Within r²SCAN, a film of LaSi on β-Ga₂O₃(001) is found to have an interfacial energy of -3.23 J/m².
a film of CaSi on Ge(100) was studied in r²SCAN, where its interfacial energy equals -0.02 J/m².
a film of VPd₃ on diamond(110) was studied in r²SCAN, where its interfacial energy equals 3.99 J/m².
a film of V₃Pd on InP(100) was studied in r²SCAN, where its interfacial energy equals -0.09 J/m².
Within r²SCAN, a film of TaAl₃ on ZnS(110) is found to have an interfacial energy of 1.02 J/m².
Pt3Pb on diamond(111) was studied in r²SCAN, where its interfacial energy equals 3.58 J/m².
a film of SrVO₃ on GaSb(100) was studied in r²SCAN, where its interfacial energy equals -0.40 J/m².
Within r²SCAN, a film of VPt on AlSb(110) is found to have an interfacial energy of 0.38 J/m².